DFT results

At the r2SCAN level, NbNi15Ge4 in P4/mmm shows an occupation n_4p per Ge atom of 3.1 and a centre of gravity of the occupied Ge 4p states with respect to the Fermi energy of -5.08 eV.

According to r2SCAN, Sc12MgIn3 in P4/mmm has an occupation n_3d per Sc atom of 1.9, a centre of gravity of the occupied Sc 3d states with respect to the Fermi energy of -0.96 eV, an occupation n_5s per In atom of 1.3, a centre of gravity of the occupied In 5s states with respect to the Fermi energy of -5.85 eV, an occupation n_5p per In atom of 2.9 and a centre of gravity of the occupied In 5p states with respect to the Fermi energy of -1.89 eV.

According to r²SCAN+rVV10, C₁₄H₁₆CuN₂O₆ in P1̄ has an occupation n_2p per N atom of 3.6, a VBM-referenced center of mass of the occupied N 2p partial DOS of -5.37 eV, an occupation n_1s per H atom of 0.6, a VBM-referenced center of mass of the occupied H 1s partial DOS of -6.19 eV, an occupation n_3d per Cu atom of 9.3 and a VBM-referenced center of mass of the occupied Cu 3d partial DOS of -2.18 eV.

At the r2SCAN level, Li₅GaS₄ (lithium gallium sulfide) in P2₁/m shows an occupation n_4s per Ga atom of 0.9, a VBM-referenced center of mass of the occupied Ga 4s partial DOS of -7.25 eV, an occupation n_4p per Ga atom of 1.8, an occupation n_3p per S atom of 5.1 and a VBM-referenced center of mass of the occupied S 3p partial DOS of -1.65 eV.

According to r2SCAN, Y₂RhSb (yttrium rhodium antimonide) in Amm2 has an occupation n_5p per Sb atom of 3.8 and a centre of gravity of the occupied Sb 5p states with respect to the Fermi energy of -2.97 eV.

According to r2SCAN, Ir₂In₃ intermetallic in Immm has an occupation n_5d per Ir atom of 8.1, a centre of gravity of the occupied Ir 5d states with respect to the Fermi energy of -2.74 eV, an occupation n_5s per In atom of 1.0, a centre of gravity of the occupied In 5s states with respect to the Fermi energy of -6.26 eV, an occupation n_5p per In atom of 2.0 and a centre of gravity of the occupied In 5p states with respect to the Fermi energy of -4.22 eV.

According to r2SCAN, LuYV₂O₈ (lutetium yttrium vanadium oxide) in I4̄m2 has an occupation n_3d per V atom of 2.9, a VBM-referenced center of mass of the occupied V 3d partial DOS of -3.06 eV, an occupation n_2p per O atom of 4.8 and a VBM-referenced center of mass of the occupied O 2p partial DOS of -1.99 eV.

According to r2SCAN, TiPt₂Zn₂Ga intermetallic in Pmc2₁ has an occupation n_4s per Ga atom of 1.3, a centre of gravity of the occupied Ga 4s states with respect to the Fermi energy of -7.44 eV, an occupation n_4p per Ga atom of 2.8 and a centre of gravity of the occupied Ga 4p states with respect to the Fermi energy of -4.14 eV.

According to r²SCAN+rVV10, CuSe₂Cl in P2₁/c has an occupation n_3d per Cu atom of 9.7, a VBM-referenced center of mass of the occupied Cu 3d partial DOS of -1.55 eV, an occupation n_4p per Se atom of 4.1, a VBM-referenced center of mass of the occupied Se 4p partial DOS of -3.90 eV, an occupation n_3p per Cl atom of 5.6 and a VBM-referenced center of mass of the occupied Cl 3p partial DOS of -3.30 eV.

According to r2SCAN, MgPdGa₃ intermetallic in P2₁/c has an occupation n_4d per Pd atom of 9.3, a centre of gravity of the occupied Pd 4d states with respect to the Fermi energy of -3.92 eV, an occupation n_4s per Ga atom of 1.2, a centre of gravity of the occupied Ga 4s states with respect to the Fermi energy of -6.37 eV, an occupation n_4p per Ga atom of 2.3 and a centre of gravity of the occupied Ga 4p states with respect to the Fermi energy of -3.79 eV.

According to r2SCAN, ordered RuSb₁.₅P₀.₅ in Pm has an occupation n_4d per Ru atom of 7.5, a VBM-referenced center of mass of the occupied Ru 4d partial DOS of -2.50 eV, an occupation n_5s per Sb atom of 1.6, a VBM-referenced center of mass of the occupied Sb 5s partial DOS of -9.46 eV, an occupation n_5p per Sb atom of 3.2 and a VBM-referenced center of mass of the occupied Sb 5p partial DOS of -3.40 eV.

At the r²SCAN+rVV10 level, Cs3Ce3ThSe8 in R-3m shows an occupation n_5p per Cs atom of 6.0, a VBM-referenced center of mass of the occupied Cs 5p partial DOS of -9.30 eV, an occupation n_5d per Ce atom of 1.7, an occupation n_4f per Ce atom of 1.2, a VBM-referenced center of mass of the occupied Ce 4f partial DOS of -0.24 eV and an occupation n_6d per Th atom of 2.3.

According to r2SCAN, Li4AgNp3Se8 in R-3m has an occupation n_4d per Ag atom of 9.8, a centre of gravity of the occupied Ag 4d states with respect to the Fermi energy of -3.52 eV, an occupation n_6d per Np atom of 2.2, an occupation n_5f per Np atom of 4.0, a centre of gravity of the occupied Np 5f states with respect to the Fermi energy of -1.09 eV and an occupation n_4p per Se atom of 4.7.

At the r2SCAN level, Rh₅Zn₄Ge (rhodium zinc germanide) in P4/mmm shows an occupation n_4d per Rh atom of 8.7, a centre of gravity of the occupied Rh 4d states with respect to the Fermi energy of -2.33 eV, an occupation n_3d per Zn atom of 10, a centre of gravity of the occupied Zn 3d states with respect to the Fermi energy of -6.86 eV, an occupation n_4s per Ge atom of 1.3 and a centre of gravity of the occupied Ge 4s states with respect to the Fermi energy of -10.15 eV.

According to r2SCAN, Y2Co2In3 in C2/m has an occupation n_5p per In atom of 2.4 and a centre of gravity of the occupied In 5p states with respect to the Fermi energy of -2.86 eV.

According to r²SCAN+rVV10, C₁₈H₁₀F₈N₂O₂ in C2/c has an occupation n_2p per C atom of 2.5, a VBM-referenced center of mass of the occupied C 2p partial DOS of -5.50 eV, an occupation n_1s per H atom of 0.7, a VBM-referenced center of mass of the occupied H 1s partial DOS of -5.37 eV, an occupation n_2p per O atom of 4.7 and a VBM-referenced center of mass of the occupied O 2p partial DOS of -2.69 eV.

According to r2SCAN, TlBa2InO5 in Ima2 has an occupation n_6s per Tl atom of 0.9, a VBM-referenced center of mass of the occupied Tl 6s partial DOS of -5.60 eV, an occupation n_6p per Tl atom of 0.9, a VBM-referenced center of mass of the occupied Tl 6p partial DOS of -2.78 eV, an occupation n_5p per Ba atom of 5.9 and a VBM-referenced center of mass of the occupied Ba 5p partial DOS of -10.86 eV.

According to r²SCAN+rVV10, Tl₄SeCl₂ in I4̄2d has an occupation n_6s per Tl atom of 1.8, a VBM-referenced center of mass of the occupied Tl 6s partial DOS of -4.58 eV, an occupation n_6p per Tl atom of 0.9, an occupation n_4p per Se atom of 4.5, a VBM-referenced center of mass of the occupied Se 4p partial DOS of -1.45 eV and an occupation n_3p per Cl atom of 5.4.

According to r2SCAN, Ba₃InGaGe₂ (barium indium gallium germanide) in Imm2 has an occupation n_5p per Ba atom of 6.0, a centre of gravity of the occupied Ba 5p states with respect to the Fermi energy of -14.01 eV, an occupation n_5s per In atom of 1.2, a centre of gravity of the occupied In 5s states with respect to the Fermi energy of -5.77 eV, an occupation n_5p per In atom of 2.5 and a centre of gravity of the occupied In 5p states with respect to the Fermi energy of -2.56 eV.

According to r²SCAN+U+rVV10, Co₃(PO₄)₂·8H₂O in C2/m has an occupation n_2p per O atom of 5.1 and a VBM-referenced center of mass of the occupied O 2p partial DOS of -4.57 eV.

According to r2SCAN, Ti3Pd4Sn in Pmma has an occupation n_5p per Sn atom of 3.1 and a centre of gravity of the occupied Sn 5p states with respect to the Fermi energy of -3.85 eV.

At the r2SCAN level, Ca₄Zr₃TaN₈ (calcium zirconium tantalum nitride) in R3̄m shows an occupation n_4d per Zr atom of 2.1, a centre of gravity of the occupied Zr 4d states with respect to the Fermi energy of -4.35 eV, an occupation n_5d per Ta atom of 2.8, a centre of gravity of the occupied Ta 5d states with respect to the Fermi energy of -4.82 eV, an occupation n_2p per N atom of 4.4 and a centre of gravity of the occupied N 2p states with respect to the Fermi energy of -3.90 eV.

At the r²SCAN+rVV10 level, C₇H₇CuNO₆ in C2/c shows an occupation n_2p per N atom of 3.2, a VBM-referenced center of mass of the occupied N 2p partial DOS of -4.62 eV, an occupation n_1s per H atom of 0.5, a VBM-referenced center of mass of the occupied H 1s partial DOS of -7.12 eV, an occupation n_3d per Cu atom of 9.2 and a VBM-referenced center of mass of the occupied Cu 3d partial DOS of -1.76 eV.

At the r²SCAN+rVV10 level, SrAl₂SiS₆ in C2/c shows an occupation n_3p per Al atom of 1.6, an occupation n_3p per Si atom of 2.2, an occupation n_3p per S atom of 4.8 and a VBM-referenced center of mass of the occupied S 3p partial DOS of -2.33 eV.

According to r2SCAN, Sr₂Au₄GeSi₃ in P4̄m2 has an occupation n_3p per Si atom of 3.3 and a centre of gravity of the occupied Si 3p states with respect to the Fermi energy of -3.32 eV.

At the r²SCAN+U level, Sr₅Mn₅O₁₃ (strontium manganese oxide) in P4/m shows an occupation n_3d per Mn atom of 4.9, a VBM-referenced center of mass of the occupied Mn 3d partial DOS of -3.60 eV, an occupation n_2p per O atom of 5.2 and a VBM-referenced center of mass of the occupied O 2p partial DOS of -2.58 eV.

At the r2SCAN level, Cu3Au8 in C2/m shows an occupation n_3d per Cu atom of 9.8, a centre of gravity of the occupied Cu 3d states with respect to the Fermi energy of -2.36 eV, an occupation n_5d per Au atom of 9.8 and a centre of gravity of the occupied Au 5d states with respect to the Fermi energy of -4.53 eV.

According to r²SCAN+rVV10, GaSn₄Te₅ (gallium tin telluride) in Immm has an occupation n_4s per Ga atom of 1.7, a centre of gravity of the occupied Ga 4s states with respect to the Fermi energy of -4.69 eV, an occupation n_4p per Ga atom of 1.5, an occupation n_5s per Sn atom of 1.8, a centre of gravity of the occupied Sn 5s states with respect to the Fermi energy of -6.27 eV and an occupation n_5p per Sn atom of 2.0.

At the r²SCAN+rVV10 level, C22H12Br2N2O2 in Pc shows an occupation n_2p per C atom of 2.7, a VBM-referenced center of mass of the occupied C 2p partial DOS of -5.25 eV, an occupation n_1s per H atom of 0.7, a VBM-referenced center of mass of the occupied H 1s partial DOS of -6.21 eV, an occupation n_2p per O atom of 3.9 and a VBM-referenced center of mass of the occupied O 2p partial DOS of -5.44 eV.

At the r2SCAN level, La2Rh4PdGe3 in P-4m2 shows an occupation n_4d per Pd atom of 9.3, a centre of gravity of the occupied Pd 4d states with respect to the Fermi energy of -3.02 eV, an occupation n_4s per Ge atom of 1.4, a centre of gravity of the occupied Ge 4s states with respect to the Fermi energy of -9.21 eV, an occupation n_4p per Ge atom of 2.7 and a centre of gravity of the occupied Ge 4p states with respect to the Fermi energy of -3.53 eV.

According to r2SCAN, Pd2ZnSi in Cmcm has an occupation n_4d per Pd atom of 9.4, a centre of gravity of the occupied Pd 4d states with respect to the Fermi energy of -4.01 eV, an occupation n_3d per Zn atom of 10, a centre of gravity of the occupied Zn 3d states with respect to the Fermi energy of -7.70 eV, an occupation n_3p per Si atom of 2.9 and a centre of gravity of the occupied Si 3p states with respect to the Fermi energy of -4.76 eV.

At the r2SCAN level, Ba₂Ge₅N₈ in Pmn2₁ shows an occupation n_5p per Ba atom of 5.9, a VBM-referenced center of mass of the occupied Ba 5p partial DOS of -11.81 eV, an occupation n_4s per Ge atom of 0.8, a VBM-referenced center of mass of the occupied Ge 4s partial DOS of -10.24 eV, an occupation n_4p per Ge atom of 1.3 and a VBM-referenced center of mass of the occupied Ge 4p partial DOS of -4.58 eV.